DFT-r2SCAN run on Ga3NP2 (Imm2, orthorhombic), (010) facet, slab thickness = 21.9 Å finished: specific surface energy = 0.9 J/m2
SevenNet-l3i5 (machine-learned potential) run on HgP2 (Pna21, orthorhombic), (100) facet, slab thickness = 14.7 Å finished: specific surface energy = 0.2 J/m2